When the band of the O-H stretch of weakly hydrogen-bonded OH bonded to Si (the lower in wavenumber of 2 such; one mode per cell) at the reacting site before the step O-HfI3* + H → O-HfI2* + HI (earlier: HfI4 binds at O-H and loses I as HI) on α-cristobalite SiO2(101) with a single-silanol density of 4.9 nm⁻² (lateral cell size 1.6 nm²) is calculated with PBEsol (remark: not checked against measurements; rough, from few k-points), the sum of the two in-plane components of the infrared intensity per cell is 890 km/mol.
When the band of the bend of CH bonded to two C and Pt (the 5th highest in wavenumber of 6 such; one mode per cell) at the reacting site after the step Pt(MeCp)Me3 → C9H15Pt* + H* (Pt(MeCp)Me3 dissociates at a C-H bond of the ring's methyl) on (2×2)-O/Ir(111), 0.25 ML in fcc hollow sites (lateral cell size 1.0 nm²) is calculated with PBEsol (remark: not checked against measurements; the product may have lower forms), the IR intensity per cell with the field normal to the surface is 0.0 km/mol.
When the band of the umbrella of CH3 bonded to In (2 modes per cell) at the reacting site after the step O-H* + InMe3 → O-InMe2* + CH4 on hydroxylated (-111)-oriented monoclinic HfO2 surface with 2.3 × 10¹⁴ terminal and 2.3 × 10¹⁴ bridging OH per cm² (lateral cell size 1.3 nm²) is calculated with r2SCAN+rVV10 (remark: not checked against measurements; noisy force constants; the product may have lower forms), the IR intensity per cell with the field normal to the surface is 1.6 km/mol.
When the band of the Si-H stretch of SiH bonded to three Si (4 modes per cell) at the reacting site after the step SnCl4(g) → SnCl3* + Cl* (at two bonded surface atoms (bare Si and bare Si)) on otherwise hydrogen-covered silicon (110) face (lateral cell size 1.3 nm²) is calculated with rev-vdW-DF2 (remark: not checked against measurements; the product may have lower forms), the IR intensity per cell with the field normal to the surface is 11 km/mol.
When the band of the bend of OH bonded to Ga (the lower in wavenumber of 2 such; one mode per cell) at the reacting site before the step O-H* + AlMe3 → O-AlMe2* + CH4 on amorphous InGaZnO4 with 6.9 OH per nm² (1.2 nm² cell) is calculated with rev-vdW-DF2 (remark: not checked against measurements; one small patch, and a learned potential made the glass), the IR intensity per cell with the field normal to the surface is 6.8 km/mol.
We ran rev-vdW-DF2 on the band of the skeletal bend at C bonded to three C and Ru (mixed with the C-C stretch of CH2 bonded to two C; antisymmetric Ru-C stretch of CH bonded to two C and Ru; the lower in wavenumber of 2 such; one mode per cell) at the reacting site after the step N-H* + Ru(EtCp)(dmpd) → N-Ru(EtCp)* + Hdmpd (dmpd = 2,4-dimethylpentadienyl) on (0001)-oriented β-Si3N4 with 6.0 NH2 and 6.0 NH surface species per nm² (lateral cell size 1.5 nm²) (remark: not checked against measurements; the product may have lower forms) and found that its IR intensity per cell with the field normal to the surface is 0.2 km/mol.